| compound | system | functional | remark | result |
|---|---|---|---|---|
| freestanding (010)-oriented monoclinic ZrO₂ (P21/c) thin film with a thickness of 6 cation layers | equilibrium in-plane lattice, per-area values based on the as-cut area, adsorbate-free | r2SCAN+rVV10 | not checked against measurements | average bond length d_avg in cation layer 1 from the surface (mean of both sides of the slab) 2.082 angstrom; average bond length d_avg in cation layer 2 from the surface (mean of both sides of the slab) 2.137 angstrom; average bond length d_avg in cation layer 3 from the surface (mean of both sides of the slab) 2.131 angstrom |
| bare (110) face of tungsten | reaction AlMe3 → AlMe2* + Me* (AlMe3 = trimethylaluminium) at a full inhibitor layer of (dimethylamino)trimethylsilane (bound by SiMe3(NMe2) → SiC5H14N* + ½ H2; 2.0 per nm²), 1.48 nm² surface unit cell | rev-vdW-DF2//r2SCAN+rVV10 | not checked against measurements | ΔE, separated reactants → adsorbed products -1.28 eV |